Simulation summary

Formula	Space group	System	Functional	Remark	Result
Hf₄Si₂GeZn	P-6m2, no. 187	-	PET-MAD-S 1.6 (machine-learned potential)	-	G_Hill 39.19 GPa; Hill-averaged Young's modulus 104.9 GPa; single-crystal elastic constant C11 131.7 GPa; single-crystal elastic constant C12 85.86 GPa; single-crystal elastic constant C13 96.24 GPa; single-crystal elastic constant C33 161.1 GPa
IrPt5	C2/m	-	DFT-r2SCAN	-	calculated bandgap 0.0 eV
RuPtGeSi	Pm, no. 6	-	BLYP	-	D(E) averaged from about 0.2 eV below to about 0.2 eV above EF 0.234 states/eV per atom
ZrCr6Ge6	P6/mmm	-	WC	-	D(E) averaged from about 0.4 eV below to about 0.4 eV above EF 0.851 states/eV per atom
PdNb₂Ta₈	C2/m, no. 12	-	SevenNet-0 (machine-learned potential)	without LO-TO splitting	top zone-centre optical mode 141 cm-1
HfAuZn4	P6/mmm	-	DFT-HSE06	-	calculated bandgap 0.0 eV
Cd₃S₂Se	R3m, no. 160	-	DFT-PBEsol	-	E_form -0.6 eV/atom
CoAg6Al	P4/mmm	+2.25% biaxial strain in the (001) plane, other dimensions held	DFT-PBEsol	-	magnetic moment 0.0 μB/atom
AlBN2	Pmm2	at 2 GPa	DFT (LDA)	-	hole effective mass (harmonic mean over directions) 1.299 m_e
BiSr₂I	R-3m, no. 166	-	DFT-PBEsol	-	single-crystal elastic constant C13 15.21 GPa; single-crystal elastic constant C33 29.27 GPa; single-crystal elastic constant C44 14.84 GPa; Poisson's ratio (Hill) 0.255; polycrystalline longitudinal sound velocity 2.751 km s⁻¹; polycrystalline transverse sound velocity 1.577 km s⁻¹
Zr4GaSiC2	P-6m2	+1.2% biaxial strain in the (10-10) plane	DFT-PBEsol	-	average volume per atom 16 Å3/atom
Sr2HgGe	Pm-3m	-	revTPSS	doubtful	optical reflectivity at a wavelength of 589 nm 54.21 %; RI at 589 nm 1.821; optical extinction coefficient at a wavelength of 589 nm 2.820; optical extinction coefficient at a wavelength of 193 nm 1.489